- Zr3Ti2Ir3N (space group P63/mcm): a learned potential, which relaxed it where DFT didn't MLIP-relaxed volume 15.70 Å^3/atom, formation energy (MLIP relaxation, no DFT) -1.088 eV/atom, energy above hull after MLIP-only relaxation 5 meV per atom
- YIr3Al2 (space group P6/mmm): a learned potential, which relaxed it where DFT didn't MLIP-relaxed volume 16.66 Å^3/atom, formation energy (MLIP relaxation, no DFT) -0.851 eV/atom, energy above hull after MLIP-only relaxation 117 meV per atom
- BaRh₂P₂ (space group P4/mmm): a learned potential, which relaxed it where DFT didn't MLIP-relaxed volume 19.03 Å^3/atom, formation energy (MLIP relaxation, no DFT) -0.858 eV/atom, energy above hull after MLIP-only relaxation 157 meV per atom
- Ba₃Au₂ (space group P4/mbm): a learned potential, which relaxed it where DFT didn't MLIP-relaxed volume 35.46 Å^3/atom, formation energy (MLIP relaxation, no DFT) -0.536 eV/atom, energy above hull after MLIP-only relaxation 15 meV per atom
- Y₄Ru₂Sb₃ (space group P-3m1): a learned potential, which relaxed it where DFT didn't MLIP-relaxed volume 25.80 Å^3/atom, formation energy (MLIP relaxation, no DFT) -0.845 eV/atom, energy above hull after MLIP-only relaxation 156 meV per atom
- Rh₂CuH₃ (space group I4/mmm): a learned potential, which relaxed it where DFT didn't MLIP-relaxed volume 7.62 Å^3/atom, formation energy (MLIP relaxation, no DFT) 0.041 eV/atom, energy above hull after MLIP-only relaxation 49 meV per atom
- Ca₃Y₅Cu₂Zn₂ (space group P4/mmm): a learned potential, which relaxed it where DFT didn't MLIP-relaxed volume 27.04 Å^3/atom, formation energy (MLIP relaxation, no DFT) -0.161 eV/atom, energy above hull after MLIP-only relaxation 47 meV per atom
- SrY₄As₄ (space group I4/mmm): a learned potential, which relaxed it where DFT didn't MLIP-relaxed volume 27.44 Å^3/atom, formation energy (MLIP relaxation, no DFT) -1.530 eV/atom, energy above hull after MLIP-only relaxation 49 meV per atom
- HfTaSb (space group I4/mmm): the learned potential PET-MAD, at its own relaxed structure and not DFT's MLIP-relaxed volume 20.60 Å^3/atom, formation energy (MLIP relaxation, no DFT) -0.371 eV/atom, energy above hull after MLIP-only relaxation 40 meV per atom
- ScW₄Si₃ (space group C2/m): a learned potential, which relaxed it where DFT didn't MLIP-relaxed volume 14.92 Å^3/atom, formation energy (MLIP relaxation, no DFT) -0.223 eV/atom, energy above hull after MLIP-only relaxation 155 meV per atom
- NaInTi₂O₂ (space group P-6m2): a learned potential, which relaxed it where DFT didn't MLIP-relaxed volume 13.39 Å^3/atom, formation energy (MLIP relaxation, no DFT) -1.815 eV/atom, energy above hull after MLIP-only relaxation 83 meV per atom
- La₃BN₃Cl₃ (space group P6₃/m): a learned potential, which relaxed it where DFT didn't MLIP-relaxed volume 18.44 Å^3/atom, formation energy (MLIP relaxation, no DFT) -1.885 eV/atom, energy above hull after MLIP-only relaxation 209 meV per atom
- SrLaPH (space group R3m): a learned potential, which relaxed it where DFT didn't MLIP-relaxed volume 24.29 Å^3/atom, formation energy (MLIP relaxation, no DFT) -0.937 eV/atom, energy above hull after MLIP-only relaxation 180 meV per atom
- Y4Ir3 (space group R-3m): a learned potential, which relaxed it where DFT didn't MLIP-relaxed volume 22.10 Å^3/atom, formation energy (MLIP relaxation, no DFT) -0.794 eV/atom, energy above hull after MLIP-only relaxation 7 meV per atom
- Tl2Te3 (space group I4/mmm): a learned potential, which relaxed it where DFT didn't MLIP-relaxed volume 32.40 Å^3/atom, formation energy (MLIP relaxation, no DFT) -0.088 eV/atom, energy above hull after MLIP-only relaxation 94 meV per atom
- La₄Sb₃H₃ (space group I-43d): a learned potential, which relaxed it where DFT didn't MLIP-relaxed volume 22.24 Å^3/atom, formation energy (MLIP relaxation, no DFT) -0.941 eV/atom, energy above hull after MLIP-only relaxation 176 meV per atom
- LiLaIrH₆ (space group F-43m): a learned potential, which relaxed it where DFT didn't MLIP-relaxed volume 10.22 Å^3/atom, formation energy (MLIP relaxation, no DFT) -0.483 eV/atom, energy above hull after MLIP-only relaxation 62 meV per atom
- Zr2TaB (space group Cmcm): a learned potential, which relaxed it where DFT didn't MLIP-relaxed volume 17.03 Å^3/atom, formation energy (MLIP relaxation, no DFT) -0.340 eV/atom, energy above hull after MLIP-only relaxation 96 meV per atom
- Hf₂NI₂ (space group P-3m1): a learned potential, which relaxed it where DFT didn't MLIP-relaxed volume 21.59 Å^3/atom, formation energy (MLIP relaxation, no DFT) -1.128 eV/atom, energy above hull after MLIP-only relaxation 209 meV per atom
- Ti₃Te (space group I4/mmm): a learned potential, which relaxed it where DFT didn't MLIP-relaxed volume 17.60 Å^3/atom, formation energy (MLIP relaxation, no DFT) -0.270 eV/atom, energy above hull after MLIP-only relaxation 156 meV per atom
- Ni₃Be₄ (space group P4/mmm): a learned potential, which relaxed it where DFT didn't MLIP-relaxed volume 9.52 Å^3/atom, formation energy (MLIP relaxation, no DFT) -0.212 eV/atom, energy above hull after MLIP-only relaxation 201 meV per atom
- Zn2Si2P2O11 (space group C2): a learned potential, which relaxed it where DFT didn't MLIP-relaxed volume 14.10 Å^3/atom
- LiNi₃Ge (space group R3m): the learned potential PET-OMATPES, at its own relaxed structure and not DFT's MLIP-relaxed volume 10.94 Å^3/atom, formation energy (MLIP relaxation, no DFT) -0.216 eV/atom, energy above hull after MLIP-only relaxation 54 meV per atom
- W₂TcAlSi₅ (space group I4mm): a learned potential, which relaxed it where DFT didn't MLIP-relaxed volume 13.37 Å^3/atom, formation energy (MLIP relaxation, no DFT) -0.403 eV/atom, energy above hull after MLIP-only relaxation 9 meV per atom
- BaYTe2 (space group P63/mmc): a learned potential, which relaxed it where DFT didn't MLIP-relaxed volume 33.97 Å^3/atom, formation energy (MLIP relaxation, no DFT) -1.775 eV/atom, energy above hull after MLIP-only relaxation 50 meV per atom
- Ir₂Ga₂Ge (space group P-3m1): a learned potential, which relaxed it where DFT didn't MLIP-relaxed volume 15.65 Å^3/atom, formation energy (MLIP relaxation, no DFT) -0.352 eV/atom, energy above hull after MLIP-only relaxation 125 meV per atom
- Pt₂HfIn (space group Fm-3m): a learned potential, which relaxed it where DFT didn't MLIP-relaxed volume 17.46 Å^3/atom, formation energy (MLIP relaxation, no DFT) -0.872 eV/atom, energy above hull after MLIP-only relaxation 36 meV per atom
- Ca₂Be₃SiAs₂ (space group P3m1): a learned potential, which relaxed it where DFT didn't MLIP-relaxed volume 17.98 Å^3/atom, formation energy (MLIP relaxation, no DFT) -0.592 eV/atom, energy above hull after MLIP-only relaxation 90 meV per atom
- CaRh2P2 (space group I4/mmm): the learned potential PET-MAD, at its own relaxed structure and not DFT's MLIP-relaxed volume 15.59 Å^3/atom, formation energy (MLIP relaxation, no DFT) -1.063 eV/atom, energy above hull after MLIP-only relaxation 26 meV per atom
- GeSb₂O₅ (space group Cc): a learned potential, which relaxed it where DFT didn't MLIP-relaxed volume 14.42 Å^3/atom, formation energy (MLIP relaxation, no DFT) -1.631 eV/atom, energy above hull after MLIP-only relaxation 51 meV per atom
- CaIn₂Te₃ (space group Immm): a learned potential, which relaxed it where DFT didn't MLIP-relaxed volume 30.54 Å^3/atom, formation energy (MLIP relaxation, no DFT) -0.801 eV/atom, energy above hull after MLIP-only relaxation 109 meV per atom
- La₂Sn₂I (space group P6₃/mmc): a learned potential, which relaxed it where DFT didn't MLIP-relaxed volume 32.78 Å^3/atom, formation energy (MLIP relaxation, no DFT) -0.863 eV/atom, energy above hull after MLIP-only relaxation 277 meV per atom